Relaxed structures from a DFT study of interstitial Ar in InAl3As4 (P-43m)

They can include metastable forms and reference structures, such as a clean host or a free molecule. Learned potentials proposed many of the starting structures, and made any amorphous part.

A periodic cell (36 Al, 1 Ar, 48 As and 12 In atoms, charge +1, atomic moments summing to 0.5 μB), relaxed in r2SCAN:
97
Lattice="5.7807 11.5614 5.7807 5.7807 5.7807 -11.5614 -5.7807 11.5614 -5.7807" pbc="T T T"
As 1.49 18.857 -15.818
Al 2.89 11.575 -14.428
Al -0.028 14.466 -14.425
Al 2.832 17.411 -14.346
As 4.277 13.087 -13.062
As 4.239 24.632 -13.064
As 1.472 15.844 -13.038
As 4.233 18.864 -12.988
In 5.761 5.799 -11.553
Al 2.888 14.468 -11.56
In -0.018 17.365 -11.541
In 5.797 17.372 -11.531
Al 2.883 20.273 -11.511
As 4.29 10.025 -10.107
As 1.509 13.071 -10.074
As -1.528 15.843 -10.067
As 4.291 15.841 -10.057
As 1.508 18.856 -10.037
As 4.3 21.647 -10.039
As 7.273 24.643 -10.023
Al 2.987 11.594 -8.769
Al 5.77 8.68 -8.664
Al 8.661 11.543 -8.669
Al -0.03 14.432 -8.71
Al 5.837 14.492 -8.69
Al 2.886 17.322 -8.682
Al 5.796 20.249 -8.661
Al 2.868 5.799 -8.649
Al 0.188 8.909 -8.583
Al 0.043 20.251 -8.639
Al 2.904 23.125 -8.644
As 4.368 13.025 -7.406
As 4.261 7.304 -7.278
As 7.283 10.053 -7.275
As -1.521 13.066 -7.289
As 1.471 15.809 -7.327
As 7.317 15.867 -7.278
As 4.272 18.841 -7.311
As 10.05 18.868 -7.289
As 7.276 21.636 -7.269
As 4.246 24.653 -7.264
As 1.694 10.241 -7.228
As 1.542 21.618 -7.239
As -0.842 8.123 -6.493
Al 2.826 14.244 -5.996
In -0.021 11.574 -5.765
In 5.802 11.585 -5.78
Al -2.91 14.437 -5.777
Al 8.674 14.474 -5.757
In -0.043 17.322 -5.825
In 5.764 17.343 -5.796
Al 2.932 20.199 -5.766
Al 8.643 20.215 -5.782
In 5.752 23.13 -5.77
Al 2.956 8.715 -5.74
In 0.167 5.851 -5.554
Al -2.947 8.852 -5.59
As 4.253 15.547 -4.575
As 1.497 13.063 -4.273
As 7.307 13.076 -4.257
As -1.515 15.821 -4.28
As 10.043 15.864 -4.254
As 1.492 18.804 -4.288
As 4.333 10.09 -4.242
As 7.239 18.869 -4.231
As 4.285 21.599 -4.227
As 1.658 7.372 -4.115
As -1.501 10.19 -4.112
Al 2.359 16.674 -3.507
Al -0.006 2.912 -2.886
Al 2.89 11.557 -2.887
Al -0.085 14.371 -2.884
Al 5.75 14.418 -2.907
Al -0.003 20.196 -2.854
Al 2.879 23.12 -2.879
Al 2.958 5.773 -2.819
Al 0.023 8.713 -2.827
Ar 4.276 17.734 -2.51
As 1.511 4.283 -1.499
As 4.302 7.325 -1.489
As 1.53 10.087 -1.455
As 4.274 13.056 -1.504
As 1.41 15.745 -1.495
As 7.209 15.883 -1.501
As 1.49 21.618 -1.488
In 0.01 5.795 -0.005
Al 2.918 8.681 0.028
In 5.799 11.568 0.016
Al 2.918 14.439 -0.006
Al 8.623 14.477 -0.005
In -0.008 17.386 -0.007
As 1.529 7.29 1.503
As 4.316 10.05 1.525
As 1.534 13.091 1.526
As 7.28 13.083 1.523
As 4.269 15.876 1.495
Al 2.926 11.566 2.892

A periodic cell (18 Al, 1 Ar, 24 As and 6 In atoms, charge +2), relaxed in r2SCAN:
49
Lattice="-5.7807 -5.7807 5.7807 -5.7807 5.7807 5.7807 -5.7807 0 -11.5614" pbc="T T T"
As -7.359 1.513 -7.274
As -10.027 4.232 -7.215
Al -8.741 -2.873 -5.764
In -5.909 0.071 -5.72
Al -8.817 2.637 -5.658
As -13.08 -1.537 -4.259
As -7.356 -1.496 -4.283
As -10.313 1.373 -4.258
As -10.043 -4.339 -4.204
As -7.59 3.456 -3.458
Al -11.664 3.066 -3.057
Al -8.811 -0.095 -2.957
Al -11.608 -2.922 -2.89
Al -5.859 -2.866 -2.92
Al -2.817 -0.035 -2.904
As -7.528 1.649 -1.654
As -13.17 1.732 -1.722
As -4.306 -1.495 -1.585
As -7.296 -4.294 -1.517
As -10.114 -1.56 -1.48
As -10.274 4.255 -1.368
In -11.043 0.69 -0.659
In -5.725 0.086 -0.108
Al -8.638 -2.874 -0.013
Al -8.723 3.003 0.1
Ar -13.312 -0.409 0.386
As -9.947 -4.36 1.445
As -7.269 -1.416 1.391
As -1.564 -1.359 1.358
As -10.067 1.544 1.541
As -4.296 1.538 1.481
As -7.205 4.299 1.491
Al -5.779 -2.838 2.812
Al -8.634 0.01 2.842
Al -11.152 -2.914 2.914
Al -2.938 0.001 2.87
Al -5.759 2.905 2.906
Al -14.576 -0.11 3.155
As -7.28 -4.216 4.203
As -7.328 1.552 4.23
As -4.317 -1.497 4.26
As -9.932 -1.443 4.34
In -5.76 -5.691 5.695
In -5.936 -0.065 5.687
Al -8.624 -2.912 5.8
In -11.537 0.039 5.759
Al -8.71 2.919 5.751
As -10.052 1.518 7.269
Al -8.695 -0.032 8.65

A periodic cell (18 Al, 1 Ar, 24 As and 6 In atoms, charge +2), relaxed in r2SCAN with forces of up to 0.14 eV/Å left:
49
Lattice="-5.7807 -5.7807 5.7807 -5.7807 5.7807 5.7807 -5.7807 0 -11.5614" pbc="T T T"
Al -8.63 -0.066 -8.684
As -7.29 1.497 -7.298
In -5.737 -0.157 -6.082
Al -8.681 -2.893 -5.782
Al -8.72 2.848 -5.812
As -10.113 1.458 -4.385
As -10.113 -4.258 -4.3
As -7.279 -1.449 -4.293
Ar -5.341 1.332 -3.387
Al -2.59 -0.11 -3.07
Al -8.722 0.078 -2.96
Al -11.64 2.756 -2.997
Al -11.613 -2.9 -2.922
Al -5.89 -2.809 -2.788
Al -6.424 3.398 -2.301
As -10.121 -1.414 -1.605
As -4.243 -1.424 -1.594
As -10.066 4.034 -1.645
As -13.123 1.478 -1.519
As -7.54 1.481 -1.275
Al -8.653 -2.479 -0.043
In -11.598 0.032 -0.009
In -5.705 0.081 -0.021
Al -8.874 2.846 0.182
As -9.11 -4.714 0.484
As -13.143 -1.491 1.445
As -7.213 -1.38 1.523
As -4.196 1.459 1.53
As -7.137 4.044 1.463
As -10.251 1.482 1.666
Al -14.607 -0.074 2.792
Al -5.779 -2.903 2.86
Al -8.703 0.034 2.9
Al -5.712 2.748 2.935
As -7.285 -4.29 4.211
As -10.023 -1.604 4.217
As -4.26 -1.549 4.238
As -4.272 4.253 4.24
As -7.305 1.469 4.292
As -13.187 1.223 4.379
In -5.8 -0.094 5.717
Al -8.674 2.923 5.724
In -5.779 5.755 5.727
Al -8.663 -2.96 5.779
In -11.418 -0.116 5.839
As -7.315 -1.525 7.248
As -10.047 1.532 7.248
As -7.274 4.256 7.239
Al -8.692 -0.022 8.634

A periodic cell (18 Al, 1 Ar, 24 As and 6 In atoms, charge +1, atomic moments summing to 0.5 μB), relaxed in r2SCAN with forces of up to 0.14 eV/Å left:
49
Lattice="-5.7807 -5.7807 5.7807 -5.7807 5.7807 5.7807 -5.7807 0 -11.5614" pbc="T T T"
As -7.292 1.201 -7.561
Al -9.221 2.212 -6.439
Al -8.655 -2.913 -5.788
In -5.79 -0.051 -5.79
In -11.545 5.723 -5.766
Ar -7.358 3.087 -5.172
As -10.034 -4.302 -4.287
As -7.286 -1.535 -4.279
As -10.137 1.38 -4.326
As -13.051 -1.579 -4.211
Al -11.538 -2.941 -2.88
Al -5.76 -2.869 -2.876
Al -14.417 -0.028 -2.902
Al -8.676 -0.044 -2.911
Al -2.897 -0.001 -2.899
Al -11.568 2.855 -2.933
As -10.081 -1.518 -1.455
As -4.262 -1.499 -1.505
As -13.046 1.474 -1.494
As -7.295 1.525 -1.549
As -10.053 4.256 -1.548
As -7.267 -4.134 -1.369
In -5.826 -0.029 -0.045
In -11.415 0.162 0.034
Al -8.613 2.95 -0.038
Al -8.687 -2.823 0.111
As -10.098 -4.259 1.528
As -4.311 1.444 1.474
As -9.92 1.629 1.537
As -7.277 4.337 1.45
As -7.265 -1.49 1.554
As -12.363 -0.735 2.325
Al -2.958 -0.216 2.7
Al -5.834 2.891 2.788
Al -5.783 -2.934 2.902
Al -8.626 0.016 2.905
Al -11.361 -2.841 3.135
Al -14.474 0.157 3.062
As -4.327 4.246 4.181
As -7.262 -4.331 4.289
As -4.282 -1.568 4.27
As -7.249 1.499 4.255
As -9.854 -1.476 4.454
Al -8.68 2.829 5.72
In -5.879 -0.131 5.751
In -11.508 0.041 5.79
Al -8.586 -2.981 5.866
As -7.27 4.151 7.181
As -10.015 1.506 7.311

A periodic cell (18 Al, 24 As and 6 In atoms), relaxed in HSE06:
48
Lattice="-5.7807 -5.7807 5.7807 -5.7807 5.7807 5.7807 -5.7807 0 -11.5614" pbc="T T T"
As -7.283 1.502 -7.28
Al -8.671 -2.89 -5.779
In -5.779 -0.003 -5.783
Al -8.671 2.891 -5.779
As -10.061 -4.279 -4.28
As -7.283 -1.5 -4.278
As -10.061 1.502 -4.28
Al -11.563 -2.891 -2.89
Al -5.782 -2.891 -2.89
Al -8.671 0.003 -2.89
Al -2.891 0.003 -2.89
Al -11.563 2.89 -2.89
Al -5.782 2.89 -2.89
As -7.283 -4.279 -1.499
As -10.057 -1.504 -1.504
As -4.277 -1.504 -1.504
As -13.063 1.502 -1.499
As -7.283 1.502 -1.499
As -10.057 4.277 -1.504
Al -8.671 -2.89 0.001
In -11.56 -0.003 -0.002
In -5.779 -0.003 -0.002
Al -8.671 2.891 0.001
As -10.061 -4.279 1.501
As -13.064 -1.5 1.503
As -7.283 -1.5 1.503
As -1.502 -1.5 1.503
As -10.061 1.502 1.501
As -4.28 1.502 1.501
As -7.283 4.281 1.503
Al -5.782 -2.891 2.89
Al -14.452 0.003 2.891
Al -8.671 0.003 2.891
Al -2.891 0.003 2.891
Al -5.782 2.89 2.89
As -7.283 -4.279 4.281
As -10.057 -1.504 4.277
As -4.277 -1.504 4.277
As -7.283 1.502 4.282
As -4.277 4.277 4.277
Al -8.671 -2.89 5.782
In -11.56 -0.003 5.778
In -5.779 -0.003 5.779
Al -8.671 2.891 5.782
In -5.779 5.778 5.778
As -7.283 -1.5 7.283
As -10.061 1.502 7.282
Al -8.671 0.003 8.672

The host's own cell (InAl3As4), relaxed in HSE06 with the lattice held:
{"group": "P-43m", "cell": {"a": 5.781}, "sites": [["Al", "3c", 0, 0.5, 0.5], ["As", "4e", 0.2603, 0.2603, 0.2603], ["In", "1a", 0, 0, 0]]}

A periodic cell (18 Al, 1 Ar, 24 As and 6 In atoms, charge +2), relaxed in HSE06 with forces of up to 0.10 eV/Å left:
49
Lattice="-5.7807 -5.7807 5.7807 -5.7807 5.7807 5.7807 -5.7807 0 -11.5614" pbc="T T T"
As -7.262 1.412 -7.396
In -11.449 -5.684 -5.825
Al -8.697 -2.857 -5.826
In -5.789 -0.031 -5.799
Al -8.566 2.84 -5.84
In -11.399 0.07 -5.523
As -12.84 4.181 -4.383
As -10.002 -4.242 -4.273
As -7.28 -1.546 -4.315
As -9.819 1.529 -4.165
Al -11.577 -2.9 -2.951
Al -2.927 -0.022 -2.896
Al -14.329 0.101 -2.944
Al -5.848 2.788 -2.88
Al -8.607 -0.108 -2.843
Al -11.387 2.878 -2.844
As -4.43 -1.449 -1.554
As -13.027 1.614 -1.558
As -10.107 -1.543 -1.533
As -15.593 -1.337 -1.466
As -7.333 1.455 -1.477
As -9.981 4.288 -1.455
Al -8.766 -3.083 -0.172
In -11.619 0.016 -0.089
Al -8.651 2.845 0.024
In -5.849 0.031 0.052
As -7.354 -1.75 1.272
As -10.091 -4.313 1.498
As -13.008 -1.561 1.451
As -10.095 1.468 1.484
As -4.364 1.555 1.599
As -7.297 4.225 1.578
Al -9.24 -0.629 2.337
Al -14.443 -0.092 2.798
Al -2.967 -0.037 2.836
Al -5.929 -2.919 2.931
Al -11.633 2.824 2.872
Al -5.654 3.192 3.08
Ar -7.163 0.543 3.298
As -13.092 1.377 4.182
As -7.361 -4.328 4.318
As -10.172 -1.611 4.327
As -4.379 -1.469 4.253
As -6.865 2.443 5.281
Al -8.713 -2.936 5.807
In -11.646 -0.027 5.797
Al -9.089 2.955 5.834
As -7.303 -1.492 7.23
As -10.182 1.472 7.374

A periodic cell (18 Al, 1 Ar, 24 As and 6 In atoms, charge +1, net moment 1 μB), relaxed in HSE06:
49
Lattice="-5.7807 -5.7807 5.7807 -5.7807 5.7807 5.7807 -5.7807 0 -11.5614" pbc="T T T"
In -5.79 0.007 -11.54
As -7.3 -1.37 -9.912
Al -8.716 0.091 -8.572
As -7.291 1.541 -7.24
Al -8.733 -2.873 -5.79
In -5.815 -0.034 -5.784
Al -8.653 2.911 -5.755
In -11.413 0.025 -5.575
As -10.075 -4.27 -4.271
As -7.295 -1.55 -4.279
As -9.921 1.542 -4.129
Al -11.612 -2.895 -2.922
Al -2.907 -0.021 -2.905
Al -14.378 0.11 -2.931
Al -5.864 2.775 -2.884
Al -11.518 2.95 -2.869
Al -8.638 -0.072 -2.835
As -10.113 -1.543 -1.528
As -4.28 -1.536 -1.525
As -15.667 -1.325 -1.465
As -7.306 1.425 -1.458
As -13.068 1.612 -1.538
As -10.022 4.279 -1.465
Al -8.763 -3.111 -0.199
In -11.657 0.004 -0.1
In -5.774 -0.044 0.012
Al -8.645 2.851 0.007
As -7.326 -1.806 1.22
As -10.105 1.451 1.44
As -10.091 -4.317 1.494
As -13.035 -1.53 1.497
As -7.271 4.249 1.535
As -4.324 1.524 1.551
Al -9.247 -0.682 2.247
Al -14.48 -0.066 2.82
Al -5.85 -2.944 2.879
Al -11.581 2.833 2.884
Al -5.606 3.119 2.963
Ar -7.352 0.425 3.263
As -13.072 1.379 4.16
As -7.317 -4.318 4.281
As -10.163 -1.628 4.279
As -4.363 -1.478 4.262
As -6.595 2.313 5.074
Al -8.688 -2.939 5.772
In -11.592 -0.009 5.764
Al -8.719 3.058 5.934
As -7.327 -1.488 7.25
As -10.081 1.512 7.264

A periodic cell (18 Al, 1 Ar, 24 As and 6 In atoms), relaxed in HSE06 with forces of up to 0.14 eV/Å left:
49
Lattice="-5.7807 -5.7807 5.7807 -5.7807 5.7807 5.7807 -5.7807 0 -11.5614" pbc="T T T"
As -7.321 1.52 -7.282
Al -8.768 -2.802 -5.831
In -11.588 0.016 -5.751
In -5.787 0.052 -5.786
Al -8.685 2.884 -5.762
As -10.18 -4.277 -4.277
As -7.298 -1.39 -4.264
As -10.086 1.529 -4.266
Al -11.637 -2.896 -2.915
Al -2.886 0.029 -2.891
Al -8.666 0.074 -2.892
Al -11.606 2.887 -2.899
Al -5.8 2.882 -2.879
Al -5.729 -2.802 -2.796
As -9.947 -1.622 -1.624
As -15.836 -1.494 -1.49
As -13.072 1.484 -1.547
As -7.29 1.528 -1.469
As -7.288 -4.276 -1.388
As -4.232 -1.443 -1.442
As -10.115 4.215 -1.439
In -11.416 -0.152 -0.142
In -5.799 0.021 0.033
In -0.05 -0.009 -0.027
Al -8.657 -2.894 0.063
Al -8.655 2.887 0.053
As -10.069 -4.261 1.526
As -13.061 -1.552 1.499
As -7.297 -1.479 1.536
As -1.526 -1.485 1.515
Ar -13.014 1.448 1.451
As -10.011 1.483 1.513
As -4.295 1.539 1.512
As -7.285 4.282 1.543
Al -5.806 -2.884 2.885
Al -8.659 0.025 2.924
Al -2.906 0.036 2.873
Al -5.786 2.905 2.926
Al -14.55 -0.058 2.984
As -4.336 -1.439 4.23
As -7.307 -4.251 4.273
As -10.074 -1.491 4.271
As -7.292 1.527 4.311
Al -8.701 -2.874 5.771
In -11.55 -0.016 5.827
Al -8.675 2.895 5.818
As -7.33 -1.492 7.276
As -10.072 1.517 7.304
Al -8.691 0.014 8.662

A periodic cell (InAl3As4), relaxed in DD-RSH-CAM:
{"group": "P-43m", "cell": {"a": 5.781}, "sites": [["Al", "3c", 0, 0.5, 0.5], ["As", "4e", 0.2605, 0.2605, 0.2605], ["In", "1a", 0, 0, 0]]}

The host's own cell (InAl3As4), relaxed in DD-RSH-CAM with the lattice held:
{"group": "P-43m", "cell": {"a": 5.781}, "sites": [["Al", "3c", 0, 0.5, 0.5], ["As", "4e", 0.2607, 0.2607, 0.2607], ["In", "1a", 0, 0, 0]]}

A periodic cell (18 Al, 1 Ar, 24 As and 6 In atoms, charge +2), relaxed in DD-RSH-CAM with forces of up to 0.10 eV/Å left:
49
Lattice="-5.7807 -5.7807 5.7807 -5.7807 5.7807 5.7807 -5.7807 0 -11.5614" pbc="T T T"
As -7.263 1.412 -7.399
In -11.451 -5.685 -5.825
Al -8.699 -2.856 -5.827
In -5.789 -0.03 -5.799
Al -8.565 2.838 -5.841
In -11.404 0.073 -5.532
As -12.845 4.18 -4.381
As -10.002 -4.242 -4.272
As -7.281 -1.547 -4.315
As -9.82 1.528 -4.167
Al -11.578 -2.899 -2.952
Al -2.927 -0.023 -2.896
Al -14.327 0.1 -2.945
Al -5.848 2.788 -2.878
Al -8.609 -0.109 -2.844
Al -11.387 2.879 -2.846
As -4.431 -1.449 -1.556
As -13.028 1.617 -1.558
As -10.109 -1.543 -1.531
As -15.59 -1.336 -1.466
As -7.334 1.453 -1.478
As -9.98 4.288 -1.455
Al -8.765 -3.084 -0.173
In -11.617 0.021 -0.086
Al -8.65 2.844 0.023
In -5.847 0.033 0.054
As -7.351 -1.751 1.27
As -10.09 -4.312 1.5
As -13.006 -1.562 1.45
As -10.088 1.47 1.491
As -4.365 1.557 1.602
As -7.298 4.222 1.58
Al -9.238 -0.633 2.338
Al -14.443 -0.094 2.797
Al -2.967 -0.038 2.832
Al -5.931 -2.92 2.934
Al -11.633 2.824 2.872
Al -5.654 3.192 3.082
Ar -7.162 0.542 3.297
As -4.378 -1.47 4.25
As -13.092 1.375 4.181
As -7.364 -4.328 4.319
As -10.172 -1.611 4.33
As -6.864 2.447 5.28
Al -8.714 -2.937 5.808
In -11.646 -0.026 5.8
Al -9.09 2.954 5.833
As -7.303 -1.493 7.227
As -10.181 1.474 7.378

A periodic cell (18 Al, 1 Ar, 24 As and 6 In atoms, charge +1, net moment 1 μB), relaxed in DD-RSH-CAM:
49
Lattice="-5.7807 -5.7807 5.7807 -5.7807 5.7807 5.7807 -5.7807 0 -11.5614" pbc="T T T"
In -5.792 0.003 -11.541
As -7.303 -1.372 -9.91
Al -8.717 0.091 -8.57
As -7.291 1.543 -7.241
Al -8.735 -2.872 -5.791
In -5.816 -0.034 -5.784
Al -8.653 2.912 -5.755
In -11.418 0.027 -5.579
As -10.076 -4.27 -4.272
As -7.297 -1.55 -4.279
As -9.922 1.542 -4.13
Al -11.612 -2.894 -2.923
Al -2.907 -0.021 -2.906
Al -14.376 0.111 -2.932
Al -5.863 2.775 -2.881
Al -11.517 2.951 -2.869
Al -8.639 -0.074 -2.834
As -10.113 -1.543 -1.526
As -4.28 -1.537 -1.527
As -15.664 -1.326 -1.467
As -7.306 1.423 -1.458
As -13.068 1.615 -1.538
As -10.02 4.278 -1.465
Al -8.763 -3.112 -0.2
In -11.655 0.008 -0.097
In -5.772 -0.043 0.013
Al -8.644 2.851 0.007
As -7.323 -1.807 1.218
As -10.099 1.453 1.447
As -10.091 -4.316 1.495
As -13.033 -1.531 1.497
As -7.273 4.247 1.535
As -4.324 1.525 1.552
Al -9.243 -0.685 2.249
Al -14.48 -0.067 2.819
Al -5.851 -2.945 2.88
Al -11.581 2.832 2.884
Al -5.607 3.119 2.962
Ar -7.35 0.423 3.264
As -13.072 1.377 4.158
As -7.318 -4.319 4.281
As -10.162 -1.627 4.281
As -4.364 -1.479 4.26
As -6.594 2.322 5.074
Al -8.688 -2.94 5.772
In -11.593 -0.009 5.765
Al -8.721 3.058 5.933
As -7.329 -1.489 7.249
As -10.082 1.512 7.265

A periodic cell (18 Al, 1 Ar, 24 As and 6 In atoms), relaxed in DD-RSH-CAM with forces of up to 0.13 eV/Å left:
49
Lattice="-5.7807 -5.7807 5.7807 -5.7807 5.7807 5.7807 -5.7807 0 -11.5614" pbc="T T T"
As -7.322 1.52 -7.282
Al -8.767 -2.803 -5.83
In -11.587 0.016 -5.75
In -5.786 0.052 -5.786
Al -8.685 2.885 -5.761
As -10.178 -4.277 -4.276
As -7.299 -1.391 -4.264
As -10.086 1.53 -4.265
Al -11.637 -2.895 -2.915
Al -2.886 0.029 -2.89
Al -8.666 0.074 -2.891
Al -11.607 2.888 -2.898
Al -5.801 2.883 -2.879
Al -5.73 -2.803 -2.797
As -9.945 -1.624 -1.626
As -15.834 -1.495 -1.49
As -13.072 1.484 -1.545
As -7.291 1.529 -1.469
As -7.289 -4.275 -1.39
As -4.231 -1.444 -1.444
As -10.114 4.214 -1.44
In -11.416 -0.152 -0.143
In -5.799 0.02 0.032
In -0.049 -0.009 -0.027
Al -8.658 -2.893 0.063
Al -8.655 2.887 0.054
Ar -13.011 1.445 1.448
As -10.069 -4.261 1.527
As -13.061 -1.551 1.499
As -7.298 -1.479 1.538
As -1.526 -1.485 1.515
As -10.012 1.483 1.513
As -4.295 1.54 1.512
As -7.286 4.282 1.544
Al -5.806 -2.884 2.885
Al -8.66 0.025 2.925
Al -2.906 0.036 2.873
Al -5.786 2.905 2.926
Al -14.549 -0.057 2.983
As -4.334 -1.441 4.23
As -7.307 -4.25 4.273
As -10.073 -1.492 4.269
As -7.292 1.527 4.312
Al -8.701 -2.874 5.771
In -11.55 -0.016 5.826
Al -8.674 2.895 5.818
As -7.332 -1.492 7.277
As -10.072 1.518 7.304
Al -8.691 0.015 8.663
